{"formula": "Mg/Au(111) (single adatom)", "xc": "r²SCAN+rVV10", "d(ad–Au), shortest, most stable site [Å]": 2.60, "adsorption height at the most stable site, measured from the clean surface's topmost atom [Å]": 1.92, "Bader charge at the lowest-energy site [e]": 1.31, "Hirshfeld spin moment (absolute value) of the adsorbed atom at its global-minimum adsorption site [μB]": 0.00, "energy cost of moving from the fcc to the hcp hollow [eV]": -0.004}